Computed values

- monoclinic ZrO2 in P21/c, C on O's site next to interstitial H, charge 0, spin 1/2, on the O site with 3 Zr at a mean 2.09 Å, about C1 symmetry, nucleus: Zr with 6 O at 2.04 to 2.29 Å and 1 C at 2.33 Å, 2.33 Å from the atom with the most spin: HSE06 (remark: this charge is never the stable one) ⁹¹Zr quadrupole coupling constant CQ -23.6 MHz, EFG asymmetry parameter η 0.43, Voronoi spin population of the atom 0.046 electrons, Ns↑ − Ns↓ in the atom's PAW sphere 0.008 electrons, PAW-sphere p spin population of the atom 0.003 electrons, d-orbital spin population in the atom's PAW sphere 0.027 electrons